Simulation summary

At the HSE06 level, tetragonal Na2ZnSnSe4 in I-42m (at 4 GPa) shows an a-axis lattice constant of 7.373 angstrom, a unit-cell parameter c of 6.429 angstrom, a crystallographic density Dx of 5.188 g/cm3, an average nearest-neighbor distance ⟨dNN⟩ of 2.647 angstrom, a d_min(Sn–first shell) of 2.517 angstrom and a maximum first-shell bond length around tin of 2.517 angstrom.

At the r²SCAN level, orthorhombic FePd3 in Pmmn (spins up-up-down-down) shows a calculated Eg of 0.00 eV. Experimentally, FePd3 (Pm-3m) has a band gap of 0 eV (a metal, no gap).

According to WC, tetragonal CuAgB2Se4 in I-4 has a calculated Eg of 1.65 eV.

According to evGW0@r2SCAN, tetragonal Sr2CrTaO6 in I4/m (remark: not the ground state) has a median photon energy of the optical transitions of 9.539 eV.

According to r²SCAN, tetragonal Zr6In2N in P4/mmm has a calculated Eg of 0.00 eV.

According to rVV10, monoclinic C6H8N2O2 in P2_1/c (at 1.5 GPa) has a calculated Eg (direct) of 2.104 eV.

According to MACE-MPA-0 (machine-learned potential), rhombohedral La2Co2Si in R-3m has a ΔHf of -0.44 eV per atom.

At the r²SCAN level, Ti2Mo2Ru in I4/mmm (+1.2% uniaxial strain along [100]) shows a unit-cell parameter c of 15.66 angstrom, a crystallographic density Dx of 8.428 g/cm3, an average nearest-neighbor distance ⟨dNN⟩ of 2.669 angstrom, a d_min(Ru–first shell) of 2.678 angstrom, a maximum first-shell bond length around ruthenium of 2.678 angstrom and a strain averaged over the two transverse directions of -0.261 %.

At the PET-MAD-S 1.6 (machine-learned potential) level, cubic Ba2TlSbO6 in Fm-3m shows a V/N of 15.0 Å³/atom.

According to HSE06+D3, C8H12Cl4N4O2V2 in P-1 (at 0.5 GPa) has a calculated Eg of 4.13 eV.

At the HSE06 level, triclinic NaAgI6 in P-1 (+1.5% biaxial strain in the (001) plane, other dimensions held) (remark: doubtful) shows a mh* (harmonic average over directions) of 0.994 m_0.

According to AM05, PbCoS2 in P4/nmm (spins alternating (100) planes) (remark: doubtful) has a highest spin moment of any atom of 0.000 Bohr magnetons.

At the PBEsol+DMFT level, HfZrCoSi2 in I-4m2 shows a long-time d-shell moment in the paramagnet (maximum over sites) of 0.526 Bohr magnetons, a highest instantaneous on-site magnetic moment of the d electrons of 1.507 Bohr magnetons and a quasiparticle mass renormalization of 1.402.

At the r²SCAN level, CaCu4In in F-43m shows a V/N of 15.5 Å³/atom.

At the PBEsol+SOC level, tetragonal Mn3Pt4Cu in P4/mmm (remark: not the ground state) shows a calculated Eg of 0.00 eV.

At the PBEsol level, orthorhombic Fe2Pd3Pt2Ni in Amm2 (-4.5% uniaxial strain along [010]) shows a DOS within ~0.2 eV of EF of 1.013 states/eV per atom, a spin polarisation of the electronic states near the Fermi level of -35.27 %, a highest spin moment of any atom of 2.879 Bohr magnetons and a longitudinal stress in uniaxial tension (+) or compression (−) of -15.64 GPa.

According to HSE06+D3(BJ), rhombohedral Hf2TiS6 in R-3 (at 2 GPa) has a calculated Eg of 1.11 eV.

At the PBEsol level, orthorhombic TiMoPtSi3 in Amm2 (+2.4% uniaxial strain along [001]) shows an a-axis lattice constant of 3.272 angstrom, a lattice parameter b of 3.973 angstrom, a unit-cell parameter c of 13.31 angstrom, a crystallographic density Dx of 8.122 g/cm3, an average nearest-neighbor distance ⟨dNN⟩ of 2.517 angstrom and a d_min(Pt–first shell) of 2.363 angstrom.

At the HSE06 level, orthorhombic Sn4CSi3 in Amm2 (-0.5% biaxial strain in the (001) plane) shows a DOS within ~0.2 eV of EF of 0.036 states/eV per atom.

At the r2SCAN+rVV10 level, rhombohedral TiSe2 in R-3m shows a ΔHf of -1.30 eV per atom.

According to SevenNet-0 (machine-learned potential), MnPd2Al4 in R-3m has a lowest zone-center optical phonon frequency (negative if imaginary) of 83.61 1/cm.

At the WC level, body-centered cubic K shows an elastic constant C44 of 2.79 GPa and a Poisson's ratio from the Hill-averaged bulk and shear moduli of 0.337. As measured, it has a C44 of 1.9 GPa (300 K) and a Poisson's ratio of 0.35 (bcc, polycrystal, derived from measured elastic moduli).

At the PET-MAD-S 1.6 (machine-learned potential) level, tetragonal BaMgNi5P2 in P4/mmm (-0.5% uniaxial strain along [110]) shows a V/N of 15.6 Å³/atom.

At the SevenNet-0 (machine-learned potential) level, Mg2ZrMnN4 in P2/m shows a V/N of 10.6 Å³/atom.